* Ge9Si (I-4), neutral H interstitial, 40-atom cell: DFT-PBEsol computed gap between the highest occupied and lowest unoccupied levels 0.000 eV
* InGa6As4Sb3 (P1): r2SCAN+rVV10 computed gap between the highest occupied and lowest unoccupied levels 0.128 eV
* Sb6Se2Te7 (P1): HSE06+D3(BJ) computed gap between the highest occupied and lowest unoccupied levels 0.190 eV
* stannite Cu2HgSnTe4, Co_Sn, on 1 of 4 sublattice sites: DFT-HSE06 (remark: doubtful: the moment doesn't fit the electron count, so bands are partly filled on this k-mesh) computed gap between the highest occupied and lowest unoccupied levels 0.000 eV, net spin magnetisation per cell 2.75 Bohr magnetons, largest single-site spin moment (m_max) 2.422 Bohr magnetons
* In4Te2SeS (R3m), Sb_Te (site 1 of 2), on 1 of 8 sublattice sites: DFT (LDA) computed gap between the highest occupied and lowest unoccupied levels 0.000 eV
* BaOsTeO6 (P312), V_O^{0}, 27 atoms/cell: DFT-HSE06 computed gap between the highest occupied and lowest unoccupied levels 0.847 eV, net spin magnetisation per cell 4 Bohr magnetons, largest single-site spin moment (m_max) 1.999 Bohr magnetons
* In4Ga3P6As (R3m), Ge_P (site 1 of 6), on 1 of 18 sublattice sites: DFT-HSE06 computed gap between the highest occupied and lowest unoccupied levels 0.000 eV
* In5GaAs4Sb2 (P3m1), Si_As (site 1 of 4), on 1 of 12 sublattice sites: DFT-HSE06 computed gap between the highest occupied and lowest unoccupied levels 0.000 eV
* lithium niobate-type ZnGeO3, Re_Ge, on 1 of 8 sublattice sites: GW (G₀W₀@r2SCAN) computed gap between the highest occupied and lowest unoccupied levels 2.105 eV
* tetragonal LaVO4 (I4_1/amd), Pt_V, 25% Pt substitution: TM computed gap between the highest occupied and lowest unoccupied levels 0.267 eV
* Mg3BN3 (P4/mmm), V_Mg^{0} (4-fold site), 56 atoms/cell: DFT-PBEsol (remark: doubtful: the moment doesn't fit the electron count, so bands are partly filled on this k-mesh) computed gap between the highest occupied and lowest unoccupied levels 0.000 eV
* In3GaAs3Sb (Pm), Hf substituting for In (next to 2 As and 2 Sb), 1 in 12: DFT-HSE06 computed gap between the highest occupied and lowest unoccupied levels 0.000 eV
* CdInSbS (R3m): DFT-HSE06 computed gap between the highest occupied and lowest unoccupied levels 0.185 eV
* SrSi2 (strontium silicide) (P4_332): DFT-PBEsol computed gap between the highest occupied and lowest unoccupied levels 0.000 eV
* Ag2HgSe2 (silver mercury selenide) (P-1), Au_Ag, on 1 of 14 sublattice sites: DFT-PBEsol computed gap between the highest occupied and lowest unoccupied levels 0.161 eV
* In4Se3S (Imm2), As substituting for Se (site 1 of 3), 1 in 12: rVV10 computed gap between the highest occupied and lowest unoccupied levels 0.000 eV
* Ca3SiO (Imma), In substituting for Ca (11-fold site), 1 in 18: DFT-PBEsol computed gap between the highest occupied and lowest unoccupied levels 0.000 eV
* In3P2Sb (P3m1), P_i^{0}, 48 atoms/cell: DFT-HSE06 computed gap between the highest occupied and lowest unoccupied levels 0.000 eV
* TaAs2 (tantalum arsenide) (C2/m): DFT-HSE06 computed gap between the highest occupied and lowest unoccupied levels 0.028 eV
* ZrSSe (P3m1), As substituting for Se (site 4 of 4), 25% As: r2SCAN+D3(BJ) computed gap between the highest occupied and lowest unoccupied levels 0.000 eV
* Y4Sc3InN8 (yttrium scandium indium nitride) (R3m), V_Sc^{0} (site 3 of 3), 48 atoms/cell: DD-RSH-CAM computed gap between the highest occupied and lowest unoccupied levels 0.000 eV, net spin magnetisation per cell 3 Bohr magnetons, largest single-site spin moment (m_max) 0.442 Bohr magnetons
* ordered Hg0.4Zn0.6Te (Cm), Hg_Te^{0} (site 3 of 5), 30 atoms/cell: DFT-HSE06 computed gap between the highest occupied and lowest unoccupied levels 0.000 eV
* ordered InAs0.75Sb0.25 (P-4m2): DFT-HSE06 computed gap between the highest occupied and lowest unoccupied levels 0.158 eV
* SrTl2SnCl6 (strontium thallium tin chloride) (R3), Cd_Tl (site 2 of 2), on 1 of 8 sublattice sites: M08-HX computed gap between the highest occupied and lowest unoccupied levels 3.211 eV, net spin magnetisation per cell 1 Bohr magnetons, largest single-site spin moment (m_max) 0.378 Bohr magnetons
* HgGa2Se2Te2 (C2), Sb_Te, on 1 of 10 sublattice sites: DFT (LDA) computed gap between the highest occupied and lowest unoccupied levels 0.000 eV
* Ru7SSi8 (P1), middle dopant–dopant configuration: DFT-r2SCAN computed gap between the highest occupied and lowest unoccupied levels 0.000 eV
* In2GeTe (I-42d), Sb_Ge, on 1 of 8 sublattice sites: r2SCAN+D3(BJ)-ATM computed gap between the highest occupied and lowest unoccupied levels 0.000 eV
* CoSe (cobalt selenide), As_Se in a sheet, on 1 of 18 sublattice sites: DFT-HSE06 computed gap between the highest occupied and lowest unoccupied levels 0.000 eV
* Ba4Mg2AsO5 (C2), dopants on nearby sites: DFT-HSE06 (remark: doubtful: the moment doesn't fit the electron count, so bands are partly filled on this k-mesh) computed gap between the highest occupied and lowest unoccupied levels 0.000 eV, net spin magnetisation per cell 1 Bohr magnetons, largest single-site spin moment (m_max) 0.308 Bohr magnetons
* HfGe2Si3N8 (C2/m), In_Si (6-fold site), on 1 of 6 sublattice sites: MS1 computed gap between the highest occupied and lowest unoccupied levels 0.000 eV
* Na2NiPbO4 (P2/m), F substituting for O (next to 3 Na, 2 Ni and 1 Pb), 25% F: DFT-HSE06 computed gap between the highest occupied and lowest unoccupied levels 0.525 eV, net spin magnetisation per cell 1 Bohr magnetons, largest single-site spin moment (m_max) 0.375 Bohr magnetons
* In3Al3As4Sb2 (Cm), Sb_i^{0}, 36 atoms/cell: rev-vdW-DF2 computed gap between the highest occupied and lowest unoccupied levels 0.000 eV